Ba₂Rh₃ intermetallic [Fdd2] was studied in r2SCAN meta-GGA, where its electric field gradient V_zz at Ba equals 10.7 ×10²¹ V/m², its EFG asymmetry parameter η at the Ba site equals 0.63, its Ba quadrupolar coupling constant C_Q (absolute value) equals 61.2 MHz and its highest NQR transition frequency for Ba equals 32.6 MHz.
Y₅In₄Al intermetallic [P4/mmm] was studied in r2SCAN meta-GGA, where its first-neighbor distance r(Y–Al) equals 3.16 angstrom and its first-neighbor distance r(Y–In) equals 3.24 angstrom.
Within r2SCAN+rVV10, TaTe2 [Fmm2] is found to have an average partial charge on tantalum by Bader partitioning of 1.30 e and an average partial charge on tellurium by Bader partitioning of -0.65 e.
the potassium iron oxide K₂FeO₃ [C2/c] was studied in r2SCAN+U, where its first-neighbor distance r(Fe–O) equals 1.79 angstrom and its first-neighbor distance r(K–O) equals 2.66 angstrom.